According to r2SCAN, a Zn atom (bonded to 4 O; 3.98 Å from the defect) at an O vacancy holding two H (charge 0; as two H on metals; the missing O was bonded to 4 Zn; nearest metals Zn at 1.9 Å, Zn at 1.9 Å, Zn at 2.3 Å, Zn at 2.4 Å and Zn at 3.1 Å) in a-InZnO (In:Zn = 1:5) (remark: such values missed their lab check; a learned potential made the glass) has a ⁶⁷Zn NMR quadrupolar coupling parameter C_Q of 21.9 MHz and an asymmetry parameter η of the electric field gradient tensor of 0.73.
At the r2SCAN level, a Zn atom (bonded to 4 O; 2.37 Å from the defect) at interstitial H (charge +1; as a hydroxyl; nearest metals Zn at 2.4 Å, Zn at 2.4 Å, Zn at 2.5 Å, Ga at 2.6 Å and Zn at 2.6 Å) in amorphous multicomponent oxide with In, Ga and Zn cations in a mole ratio of 1:3:6 (remark: such values missed their lab check; a learned potential made the glass) shows a ⁶⁷Zn NMR quadrupolar coupling parameter C_Q of 26.2 MHz and an asymmetry parameter η of the electric field gradient tensor of 0.77.
At the LAK on r²SCAN geometries level, a Zn atom (bonded to 4 O; 3.47 Å from the defect) at an O vacancy (charge 0; the missing O was bonded to 2 Ga and 1 Zn; nearest metals Zn at 1.5 Å, Ga at 1.6 Å, Ga at 2.5 Å, Zn at 3.0 Å and Ga at 3.3 Å) in amorphous Ga-Zn oxide (Ga:Zn = 1:1) (remark: such values missed their lab check; a learned potential made the glass) shows a ⁶⁷Zn NMR quadrupolar coupling parameter C_Q of 10.5 MHz.
According to r²SCAN with semicore states, a Zn atom (bonded to 4 O at 1.92 to 2.08 Å) (the higher in coupling of 2 such) in a-GaZnO (Ga:Zn = 1:5) (defect-free, melt-quenched sample 4) (remark: such values missed their lab check; a learned potential made the glass) has a ⁶⁷Zn NMR quadrupolar coupling parameter C_Q of 26.3 MHz.